When CrCuSr2O3S in #129 is calculated with sX-LDA, the calculated band gap is 2.57 eV.
When Pd2LaBaSb2 in #164 is calculated with hybrid DFT (HSE06), the calculated band gap is 0.00 eV.
When a (010)-oriented surface of Pd3PtMg2 in #65 (18.2 Å slab) is calculated with DFT (PBEsol), the calculated band gap is 0.00 eV.
We ran PBEsol+SOC on U2Co2Al in P4/mbm and found that its calculated band gap is 0.00 eV.
When Na3Fr2Br5 in #12 is calculated with HSE12, the calculated band gap is 5.24 eV.
When Bi4Sc5Se in #139 is calculated with HISS, the calculated band gap is 0.00 eV.
We ran HSE03 on AuTi2 in #139 and found that its calculated band gap is 0.00 eV.
When Mn6Nb4SiGe in #164 is calculated with hybrid DFT (HSE06), the calculated band gap is 0.00 eV.